Formula	Symmetry	Case	Method	Energy of substitution [eV]
GaB$_2$As$_3$	#156	C replacing B (site 1 of 2), 1 in 8	r²SCAN	2.97